Formula	Space group	Theory	Remark	Onset of direct absorption at 1 per μm [eV]	Calculated onset above band gap [eV]	Onset of direct absorption at 10 per μm [eV]	Direct absorption at 589 nm [per μm]	Efficiency of an ideal solar cell 0.5 μm thick by direct absorption [%]
perovskite sodium iron trifluoride	-	r2SCAN+U shifted to the HSE06 gap	-	6.18	2.51	6.33	0.00	0.0
C6H3Br3N2	#29	r2SCAN+rVV10 shifted to the HSE06 gap	-	4.77	0.09	5.25	0.00	0.0
Na2KAsO4	#121	r2SCAN shifted to the HSE06 gap	-	6.06	0.52	6.48	0.00	0.0
MgCuO2	#141	r2SCAN shifted to the HSE06 gap	-	3.93	0.27	3.96	0.00	0.1
HfAg2F6	#189	r2SCAN shifted to the HSE06 gap	-	5.51	0.95	7.06	0.00	0.0
CaHBr	P4/nmm	r2SCAN+rVV10 shifted to the HSE06 gap	-	5.39	0.20	5.83	0.00	0.0
Cs2TlCd2Cl7	I4/mmm	r2SCAN+rVV10 shifted to the HSE06 gap	-	4.52	0.61	5.94	0.00	0.0
HfK4Se4	#137	r2SCAN+rVV10 shifted to the HSE06 gap	-	4.08	0.39	4.21	0.00	0.0
C14H26N4O8S	#1	r2SCAN+rVV10 shifted to the HSE06 gap	-	6.33	0.09	6.88	0.00	0.0
C3H7NO7Zn	#19	r2SCAN+rVV10 shifted to the HSE06 gap	-	6.52	0.21	7.39	0.00	0.0
Y2H2BrCl3	P3m1	r2SCAN+rVV10 shifted to the HSE06 gap	-	5.13	0.01	5.23	0.00	0.0
ZrNiBi2O6	#14	r2SCAN+U shifted to the HSE06 gap	-	3.90	0.05	4.29	0.00	0.1
Bi3TaO7	C2221	r2SCAN shifted to the HSE06 gap + SOC	-	3.13	0.14	3.56	0.00	3.0
LuSeF	#62	r2SCAN shifted to the HSE06 gap	-	4.56	0.61	4.66	0.00	0.0
CuTb2LiO2Se2	#115	r2SCAN shifted to the HSE06 gap	4f levels left out	3.00	0.06	3.91	0.00	4.5
C8H10K4O13	C2	r2SCAN+rVV10 shifted to the HSE06 gap	-	6.43	0.11	6.70	0.00	0.0